Formula	Symmetry	Method	Result
SrY11Zn2S10	P2_1/m	r²SCAN	K0 81 GPa
CaSnTe2	P4/mmm	r2SCAN+rVV10	cell volume per atom 32 A^3/atom